{"formula": "InSb5Te9", "sg": "No. 156", "case": "V_Sb^× (site 4 of 5), 45-site supercell, all Δμ = 0 relative to the elemental phases", "xc": "HSE06+D3(BJ)", "remark": "doubtful: it includes the strain energy of another functional's geometry", "formation energy [eV]": 2.43}
{"formula": "MgAu5Cu4", "sg": "P4/mmm", "case": "neutral Cu vacancy (next to 8 Au and 6 Cu), 40-atom cell, from the pure elements", "xc": "r2SCAN+SOC", "remark": "doubtful: it includes the strain energy of another functional's geometry", "formation energy [eV]": 0.58}